First-principles data

revTPSS run on galena (PbS) (Fm-3m) finished: calculated band-gap energy = 0.42 eV [experimental value: band gap 0.4 eV (bulk)]
PBEsol run on Ca1 Cu2 Zn3 (Cmmm) finished: V/N = 15.9 Å³ per atom
PW91 run on Sn3SiGeC3 (R3m), (11-20) surface, 3.6 Å film finished: E_vac − E_F = 4.35 eV
PBE run on monoclinic AlNbO4(001) surface, 12.3 Å film finished: E_vac − E_CBM = 3.62 eV
MACE-MPA-0 (machine-learned potential) run on CuAl2-type CrSb2(101) surface, 6.5 Å film finished: surface formation energy = 0.48 J/m²
PBEsol run on Ge2 S1 Se2 Sn1(11-20) surface (P3m1), 5.9 Å film finished: calculated band-gap energy = 0.43 eV
PBEsol run on GaAl2As3 (I-4m2), (100) surface, 4.0 Å film finished: VBM depth below vacuum = 5.53 eV
MS2 run on Al4 Mg1 O8 Zn1 (F-43m) finished: m_e* = 0.36 m_e
r2SCAN run on Si11 Sn1 (R3), neutral Va(Si) center (site 7 of 7), 24-atom cell finished: calculated energy of the lowest unoccupied state relative to the highest occupied state = 0.000 eV
LDA run on rocksalt TiN (Fm-3m), neutral Va(N) center, 54-atom cell, Ti-rich finished: ΔE_f = -1.00 eV
HSE06 run on B4 N1 P3, freestanding sheet finished: E_vac − E_CBM = 3.47 eV
PBEsol run on Mg1 O4 Zn3 (Pm), N(O) center (site 3 of 4), 6.25% N finished: cell length a = 5.173 Å, lattice parameter b = 3.263 Å, c-axis lattice parameter = 5.625 Å, average nearest-neighbor distance at the 4-coordinate dopant site = 1.964 Å, ΔV/V (per-atom volumes) = 0.107 %